Q: What does HSE06 give for MgAgSr2 [#123] (on the lattice of Sr2AgZn)?
A: The average DOS within approximately ±0.2 eV of the Fermi level is 0.679 states/eV per atom.

Q: What does HISS give for CuAu2 [#139]?
A: The average DOS within approximately ±0.2 eV of the Fermi level is 0.183 states/eV per atom and the average band velocity magnitude at EF is 14.77 10⁵ m/s.